Calculated properties

Within DFT-PBEsol, monoclinic B2Al6N4Sb3As (space group Cm, monoclinic) is found to have a mean bond length between the B site and its 2 nearest neighbours of 2.242 Å.